{"formula": "orthorhombic Ag₂V", "sg": "Cmcm, No. 63", "xc": "BEEF-vdW", "remark": "doubtful: it includes the strain energy of another functional's geometry", "ΔEf [eV/atom]": 0.43}